Computed values

| Crystal | Space group | System | Functional | Remark | Result |
|---|---|---|---|---|---|
| Co(CO)4 adsorbed on Al/Co-terminated CoAl(110) precovered with 2.2 CH3CH(CH2)CH3 per nm² | - | 0.91 nm² cell | rev-vdW-DF2 | it may split as it lands | net Bader charge on the adsorbate -1.23 e; work function change on adsorption 0.89 eV; highest harmonic wavenumber of the adsorbate 1969 cm-1 |
| Cu | Fm3̄m, cubic | periodically ordered alloy containing 1 Ag_Cu per 16 Cu lattice sites, neutral Cu₁₅Ag cell of space group Im-3m, uniaxial tension along [110], other stress components relaxed | PBEsol | not checked against measurements; earlier instabilities weren't tested | ideal tensile strength (first peak of the true stress) 5.05 GPa; engineering tensile strain at the peak stress 7.5 %; change in the ideal tensile strength from the pure host's -11.0 % |